DFT results

According to HISS, a (11-20) slab of As1 Cl1 Sr2 [#166] (6.7 Å thin film) has a calculated VBM–CBM gap of 1.06 eV. At the HSE06 level, neutral W on the Mo site in Mo1 Ta1 W4 [#11] (supercell size: 24 atoms, reference: pure elements) (remark: doubtful: it includes the strain energy of another functional's geometry) shows an E_f of 0.12 eV. At the HSE06 level, a neutral Si vacancy (next to 1 Ge and 3 Sn) in Sn3Ge4Si5 [Cm] (24-atom cell) shows an electronic density of states near the Fermi level (within about 0.4 eV) of 0.153 states/eV per atom. According to HSE06, a (100) slab of Al1 Ca1 Cu1 [#139] (6.5 Å thin film) (remark: doubtful) has a work function Φ of 3.34 eV. According to BEEF-vdW, Ga substituting for Zr in ZrSiO4 [I41/amd] (1 in 6) has a substitutional energy of 8.81 eV. At the HSE06 level, Mn substituting for W in WAl3 [Pmm2] (1 in 8) (remark: doubtful: the cell isn't fully relaxed) shows a substitutional energy of 0.25 eV. At the r2SCAN level, Au substituting for Ag (site 2 of 3) in Ag2 Cu1 [#164] (substituted fraction x = 1/24) shows a substitutional energy of -0.23 eV. At the PET-MAD-S 1.6 (machine-learned potential) level, As substituting for Sb in ordered Ba0.5Sr0.5AgSb [#164] (substituted fraction x = 1/8) shows a substitutional energy of 0.03 eV. According to r²SCAN+SOC, a neutral Ag-on-Hf antisite in HfAgZn [P-62m] (27-atom cell) has an electronic density of states near the Fermi level (within about 0.4 eV) of 0.569 states/eV per atom. At the PET-OMat-S (machine-learned potential) level, Hf1 La1 Pt2 Sc1 [#22] shows a mean atomic volume of 23.2 A^3/atom. According to MACE-MPA-0 (machine-learned potential), CaGeSeO6 [P312] has a mean atomic volume of 12.1 A^3/atom. According to rVV10, an atomically thin sheet of Sn1 Te2 Zn1 [#186] (layer number N = 1) (remark: doubtful) has a conduction-band effective mass of 0.34 m_0. At the r²SCAN+rVV10 level, As2 Au1 Ge1 [#122] shows an electronic density of states near the Fermi level (within about 0.4 eV) of 0.399 states/eV per atom. According to DD-RSH-CAM, a neutral missing vanadium atom in Ag2 K1 O4 V1 [#121] (32 atoms/cell) (remark: doubtful) has a calculated max. energy gap near EF of 0.906 eV. According to r2SCAN, Zr2Sn [P4/nmm] has an electronic density of states near the Fermi level (within about 0.2 eV) of 0.735 states/eV per atom. According to LDA, a neutral missing Zr atom (11-fold site) in Sb2 Zn1 Zr6 [#157] (27 atoms/cell) has an electronic density of states near the Fermi level (within about 0.4 eV) of 0.936 states/eV per atom. At the HSE06 level, the (100) surface of In5PAs4 [I4/mmm] (4.0 Å film) (remark: doubtful: it includes the strain energy of another functional's geometry) shows a surface energy σ of 0.40 J m-2. According to HSE12, a (010) slab of Ag2 Ga9 Mg3 [#12] (9.6 Å thin film) has a work function Φ of 4.34 eV. At the GW (G0W0@r²SCAN) level, Ca2 Mg1 O3 [#164] shows a calculated max. energy gap near EF of 6.497 eV and a calculated gap between the highest occupied and lowest unoccupied levels of 6.497 eV. According to optPBE-vdW, a (100) slab of Ba1 Pt4 Si4 [#87] (4.2 Å thin film) (remark: doubtful) has an electronic density of states near the Fermi level (within about 0.2 eV) of 0.442 states/eV per atom. According to PBEsol+D3(BJ), ordered Mg0.4Zn0.6S0.8Se0.2 [#119] has a conduction-band effective mass of 0.19 m_0. According to HSE06+D3, an atomically thin sheet of Bi3 S2 Sb3 Te7 [#1] (2L) has an average distance from each atom to its closest neighbor of 2.822 Å, a vertical distance between the top and bottom atoms of 17.93 Å and a mean interlayer distance of 10.36 Å. At the PBEsol level, Co3Pd5Ni2 [P3m1] shows an enthalpy of formation of 0.09 eV atom⁻¹. According to BLYP, In substituting for Al in Al1 Si2 Ta5 [#69] (substituted fraction x = 1/4) has an electronic density of states near the Fermi level (within about 0.4 eV) of 0.314 states/eV per atom.